{"formula": "orthorhombic SiS2", "case": "uniaxial [100] strain of +2.4%", "xc": "PBE+D3(BJ)", "longest distance from S to its first shell of neighbours [Å]": 2.142, "mean transverse strain [%]": -0.932}